Computed values

Formula & Symmetry & System & Theory & Remark & Defect formation energy [eV] \\
\hline
Pt5CdP & P4/mmm & neutral Cd-on-P antisite, 28-atom cell, from the pure elements & PBEsol+SOC & doubtful: it includes the strain energy of another functional's geometry & 3.39 \\